Simulation summary

| compound | system | method | remark | net reaction energy with reactants and products at infinite separation [eV] |
|---|---|---|---|---|
| clean TiN(100) | reaction [C4H3S]* + Mo(CO)6 → [C4H3S]Mo(CO)5* + CO at a full inhibitor layer of thiophene (bound by thiophene → C4H3S* + ½ H2; 3.9 per nm²), less one molecule per cell,, 1.78 nm² cell | r2SCAN+rVV10 | not checked against measurements | 0.40 |